First-principles data

r2SCAN+rVV10 gives bare HfO<sub>2</sub>(001) (monoclinic, rearranged, 0.9 HBr adsorbed per nm²) (1.05 nm² cell) (remark: from a provisional projection) a mean ICOHP in the starting surface of the hafnium–oxygen back bonds that remain intact, surface Hf subsequently bonded to 1 added Br of -5.24 eV and an ICOHP_avg,after of retained Hf–O back bonds for surface Hf coordinated by 1 added Br of -4.75 eV.

r2SCAN+rVV10 gives originally adsorbate-free amorphous Al<sub>2</sub>O<sub>3</sub> following oxygen-to-chlorine exchange (7.2 O removed per nm², 2 Cl added per O removed) (1.11 nm² cell) (remark: a rebuilt layer, which a real surface needn't reach; from a provisional projection; one patch of a glass that a learned potential made) a mean ICOHP in the starting surface of the aluminum–oxygen back bonds that remain intact, surface Al subsequently bonded to 2 added Cl of -5.52 eV and an ICOHP_avg,after of retained Al–O back bonds for surface Al coordinated by 2 added Cl of -5.58 eV.